amorphous In-Ga-Zn oxide (In:Ga:Zn = 1:3:2), Ga atom (with a share of the trapped electrons; neighbours O at 1.92, 1.93 and 1.99 Å; nearest metal Zn at 2.52 Å; 1.44 Å from the defect) at an O vacancy (charge 0; the missing O was bonded to 1 In, 1 Ga and 1 Zn; nearest metals Ga at 1.4 Å, Zn at 1.6 Å, In at 2.4 Å, Ga at 3.1 Å and In at 3.4 Å); LAK on r²SCAN geometries (remark: such values missed their lab check; a learned potential made the glass; the sign means little, as η is near 1); quadrupole coupling C_Q of ⁷¹Ga -17.1 MHz; field-gradient asymmetry η 0.83
amorphous 1:4:1 indium-gallium-zinc oxide, Ga atom (bonded to 5 O; 3.45 Å from the defect) at an O vacancy (charge +2; the missing O was bonded to 1 In and 2 Ga; nearest metals In at 2.2 Å, Ga at 2.7 Å, Ga at 2.8 Å, In at 3.3 Å and Ga at 3.5 Å); HSE06 on r²SCAN geometries (remark: such values missed their lab check; a learned potential made the glass); quadrupole coupling C_Q of ⁷¹Ga 16.2 MHz
a-GaZnO (Ga:Zn = 1:5), Ga atom (bonded to 4 O; 3.82 Å from the defect) at an O vacancy holding two H (charge +2; as one H on metal and a hydroxyl; the missing O was bonded to 2 Ga and 1 Zn; nearest metals Ga at 1.4 Å, Zn at 1.9 Å, Ga at 2.3 Å, Zn at 3.6 Å and Zn at 3.6 Å); r2SCAN meta-GGA (remark: such values missed their lab check; a learned potential made the glass; includes a lasting rearrangement of the glass); quadrupole coupling C_Q of ⁷¹Ga 15.9 MHz; field-gradient asymmetry η 0.73
low-density amorphous InGaZnO4 (4.75 g/cm³), Ga atom (bonded to 4 O at 1.81 to 1.93 Å), pristine, quenched model 4; LAK on r²SCAN geometries (remark: such values missed their lab check; a learned potential made the glass); quadrupole coupling C_Q of ⁷¹Ga 26.8 MHz
amorphous 1:2:1 indium-gallium-zinc oxide, Ga atom (bonded to 5 O at 1.86 to 2.09 Å), pristine, quenched model 1; LAK on r²SCAN geometries (remark: such values missed their lab check; a learned potential made the glass); quadrupole coupling C_Q of ⁷¹Ga 23.5 MHz
amorphous 4:2:3 indium-gallium-zinc oxide, Ga atom (bonded to 4 O; 3.92 Å from the defect) at an O vacancy holding two H (charge +2; as one H on metal and a hydroxyl; the missing O was bonded to 3 In and 1 Zn; nearest metals In at 2.0 Å, Zn at 2.1 Å, In at 2.3 Å, In at 2.7 Å and Ga at 3.1 Å); HSE06 on r²SCAN geometries (remark: such values missed their lab check; a learned potential made the glass); quadrupole coupling C_Q of ⁷¹Ga 20.4 MHz
amorphous In-Ga-Zn oxide (In:Ga:Zn = 2:2:1), Ga atom (bonded to 6 O; 3.16 Å from the defect) at interstitial H (charge +1; as a hydroxyl; nearest metals Ga at 2.4 Å, Zn at 2.6 Å, In at 2.7 Å, Ga at 2.8 Å and In at 2.9 Å); HSE06 on r²SCAN geometries (remark: such values missed their lab check; a learned potential made the glass); quadrupole coupling C_Q of ⁷¹Ga -3.1 MHz
am-Ga2O3, Ga atom (neighbours O at 1.82, 1.89, 1.90, 2.04 and 2.16 Å; nearest metal Ga at 3.03 Å; 2.69 Å from the defect) at interstitial H (charge +1; as a hydroxyl; nearest metals Ga at 2.4 Å, Ga at 2.5 Å, Ga at 2.7 Å, Ga at 3.1 Å and Ga at 3.3 Å); LAK on r²SCAN geometries (remark: such values missed their lab check; a learned potential made the glass; includes a lasting rearrangement of the glass); quadrupole coupling C_Q of ⁷¹Ga 21.7 MHz; field-gradient asymmetry η 0.31
a-InGaO (In:Ga = 1:5), Ga atom (neighbours O at 1.87, 1.92, 1.98 and 2.00 Å; H at 1.68 Å; nearest metal Ga at 2.95 Å; 1.68 Å from the defect) at an O vacancy holding two H (charge 0; as two H on metals; the missing O was bonded to 1 In and 3 Ga; nearest metals Ga at 2.1 Å, Ga at 2.1 Å, In at 2.3 Å, Ga at 2.8 Å and In at 3.5 Å); HSE06 on r²SCAN geometries (remark: such values missed their lab check; a learned potential made the glass); quadrupole coupling C_Q of ⁷¹Ga 14.0 MHz; field-gradient asymmetry η 0.48
amorphous 3:1:1 indium-gallium-zinc oxide, Ga atom (bonded to 4 O; 3.86 Å from the defect) at an O vacancy (charge +2; the missing O was bonded to 4 In; nearest metals In at 2.4 Å, Ga at 2.4 Å, In at 2.6 Å, In at 2.7 Å and In at 2.7 Å); HSE06 on r²SCAN geometries (remark: such values missed their lab check; a learned potential made the glass; the structure isn't a minimum in HSE06); quadrupole coupling C_Q of ⁷¹Ga 18.2 MHz
amorphous 2:1:2 indium-gallium-zinc oxide, Ga atom (bonded to 5 O; 2.32 Å from the defect) at interstitial H (charge -1; as a hydroxyl; nearest metals Ga at 2.3 Å, In at 2.4 Å, Zn at 2.7 Å, In at 2.7 Å and Zn at 2.8 Å); LAK on r²SCAN geometries (remark: such values missed their lab check; a learned potential made the glass; it may ionize in a larger cell; metals trap two of the electrons, and in HSE06 such forms are almost never as stable as charge +1); quadrupole coupling C_Q of ⁷¹Ga -41.5 MHz
a-GaZnO (Ga:Zn = 1:1), Ga atom (bonded to 4 O; 3.30 Å from the defect) (the higher in coupling of 2 such) at an O vacancy (charge 0; the missing O was bonded to 1 Ga and 3 Zn; nearest metals Zn at 1.5 Å, Ga at 1.7 Å, Zn at 1.8 Å, Zn at 2.5 Å and Ga at 3.3 Å); HSE06 on r²SCAN geometries (remark: such values missed their lab check; a learned potential made the glass; the sign means little, as η is near 1); quadrupole coupling C_Q of ⁷¹Ga -21.0 MHz
amorphous 2:1:1 indium-gallium-zinc oxide, Ga atom (bonded to 5 O; 3.65 Å from the defect) at interstitial H (charge +1; as a hydroxyl; nearest metals Ga at 2.5 Å, Zn at 2.6 Å, In at 2.7 Å, Zn at 2.8 Å and In at 3.0 Å); HSE06 on r²SCAN geometries (remark: such values missed their lab check; a learned potential made the glass; includes a lasting rearrangement of the glass); quadrupole coupling C_Q of ⁷¹Ga 21.4 MHz
amorphous In-Ga-Zn oxide (In:Ga:Zn = 1:1:2), Ga atom (bonded to 4 O; 3.41 Å from the defect) at an O vacancy (charge 0; the missing O was bonded to 1 In and 2 Ga; nearest metals Ga at 1.5 Å, Ga at 1.6 Å, In at 2.3 Å, Zn at 3.1 Å and Ga at 3.4 Å); r2SCAN meta-GGA (remark: such values missed their lab check; a learned potential made the glass); quadrupole coupling C_Q of ⁷¹Ga -4.2 MHz; field-gradient asymmetry η 0.81
a-InGaO (In:Ga = 3:1), Ga atom (bonded to 4 O; 3.90 Å from the defect) at an O vacancy holding one H (charge -1; as H on metal; the missing O was bonded to 3 In and 1 Ga; nearest metals Ga at 1.3 Å, In at 1.7 Å, In at 2.6 Å, In at 2.6 Å and In at 3.7 Å); HSE06 on r²SCAN geometries (remark: such values missed their lab check; a learned potential made the glass; metals trap two of the electrons, and in HSE06 such forms are almost never as stable as charge +1); quadrupole coupling C_Q of ⁷¹Ga -14.8 MHz
amorphous In-Ga-Zn oxide (In:Ga:Zn = 3:1:2), Ga atom (bonded to 4 O at 1.81 to 1.90 Å), defect-free, quenched sample 6; LAK on r²SCAN geometries (remark: such values missed their lab check; a learned potential made the glass); quadrupole coupling C_Q of ⁷¹Ga -16.0 MHz